First-principles data

[PET-OMat-S (machine-learned potential)] Ni5 Zr1 (Cmmm): volume per atom = 12.3 Å³/atom